crystal  symmetry  system  method  remark  result  observed
ordered Ga<sub>0.5</sub>Al<sub>0.5</sub>N  P3m1  -  DFT-PBE  -  lattice parameter a 3.173 Å; c-axis lattice parameter 20.55 Å  -
ReWMoO<sub>9</sub>  P2/m  -  DFT-PBE  -  avg. distance from W to its 6 NNs 1.918 Å; avg. distance from Re to its 6 NNs 1.895 Å  -
TiWNi<sub>4</sub>  C2/m  (100)-oriented surface, 11.6 Å film  DFT-PBEsol  -  specific surface energy 2.91 J/m2  -
rhombohedral Zn2AsBr  No. 160  (11-20) surface, 10.1 Å film  DFT (LDA)  -  ionization potential (IP) 5.17 eV  -
B2 IrAl  Pm-3m  (110)-oriented surface, 8.5 Å film  DFT-PBEsol  -  workfunction 5.15 eV  -
CaF2-type CoSi<sub>2</sub>  -  Zn<sub>Co</sub>, 1 in 8  DFT-PBEsol  -  density of electronic states g(E) within roughly 0.4 eV on either side of the Fermi level 0.240 states/eV per atom  -
BN  P-6m2  O<sub>i</sub>[0], 36-atom cell, N-rich  rev-vdW-DF2  -  formation energy E<sub>f</sub> 1.50 eV  -
orthorhombic WP<sub>2</sub>  -  (010)-oriented surface, 11.1 Å film  revPBE  -  density of electronic states g(E) within roughly 0.2 eV on either side of the Fermi level 0.351 states/eV per atom  -
iodargyrite (AgI)  -  -  DFT-PBEsol  -  lattice parameter a 4.558 Å; c-axis lattice parameter 7.451 Å  a = 4.58, c = 7.49 Å (wurtzite, 93 K)
TiTaGe2Si2  C2  -  DFT-PBE  -  lattice parameter a 4.934 Å; b 8.520 Å; c-axis lattice parameter 5.022 Å; mass per unit volume 7.755 g/cc; mean NN distance 2.598 Å; β (conventional cell) 119.2 degrees  -
cesium silver indium chloride double perovskite  -  neutral Cs vacancy (V_{Cs}), 30-atom cell, from the pure elements  DFT-PBE  doubtful: it includes the strain energy of another functional's geometry  formation energy E<sub>f</sub> 4.70 eV  -
PtHg<sub>2</sub>GaPb<sub>2</sub>  R-3m  Pt<sub>Ga</sub>[0], 24-atom cell, from the pure elements  DFT (LDA)  doubtful: it includes the strain energy of another functional's geometry  formation energy E<sub>f</sub> 0.23 eV  -